Crystal  Space group  System  Method  Work function [eV]
BaCo2Al9  P6/mmm  (11-20) surface, no spin  r²SCAN  4.00
MgCu3  Pm-3m  (221) surface  r²SCAN  4.20